| formula | symmetry | system | theory | computed widest band gap in the vicinity of the Fermi level [eV] | computed HOMO-LUMO energy gap ΔE_HL [eV] |
|---|---|---|---|---|---|
| Al2ZnO4 | I41/amd | Co(Al) defect, substituted fraction x = 1/8 | DFT-HSE06 | 4.565 | 4.565 |